DFT results

alpha-AgGaO2 [R-3m], temperature: 300, mass of: Ga, mass: 39.6 by Boltzmann equation in r²SCAN, with Ga's mass set to 39.6 -> r2SCAN Boltzmann-transport lattice thermal conductivity κ_lat at 300 K, averaged over x, y and z, with the mass of one element artificially changed 27.25 W/mK, maximum directional κL at 300 K from the r2SCAN phonon Boltzmann transport equation with one element's mass modified 32.08 W/mK, minimum over directions of the lattice thermal conductivity κl at 300 K from r2SCAN Boltzmann transport with mass substitution on one element 24.83 W/mK, lattice thermal conductivity anisotropy κ_max/κ_min at 300 K with one element's mass changed (BTE, r2SCAN) 1.29, direction-averaged κL at 300 K without isotope scattering (r2SCAN phonon BTE, modified atomic mass for one element) 27.59 W/mK, average phonon linewidth-to-frequency ratio at 300 K from the r2SCAN Boltzmann transport equation with the mass of one element modified 1.33 %